First-principles data

Formula, Case, Theory, Remark, Result
Ru(0001) with a quarter monolayer of atomic oxygen adsorbed at hcp hollows in a (2×2) arrangement, "C atom (bonded to 3 H and C; one of 3 alike) of intact adsorbed tBuOH, surface coverage 0.99 nm⁻²", r²SCAN ΔSCF on r²SCAN+rVV10 geometries, not checked against measurements, "initial-state part of the C 1s shift (relative to C bonded to 3 H and C in gaseous tBuOH, after adding the adsorbate-free surface's work function) 1.06 eV"
Mo(110)-(2×1) with 0.5 ML of O in threefold hollow sites, "C atom (in C6H15O3Si; bonded to 3 H and C; one of 3 alike) of reacted Si(OEt)4 (split into C6H15O3Si (on Mo and O) and C2H5O (on Mo)), surface coverage 0.89 nm⁻²", r²SCAN ΔSCF on r²SCAN+rVV10 geometries, not checked against measurements; other products may be lower, "initial-state part of the C 1s shift (relative to C bonded to 3 H and C in gaseous Si(OEt)4, after adding the adsorbate-free surface's work function) 1.31 eV"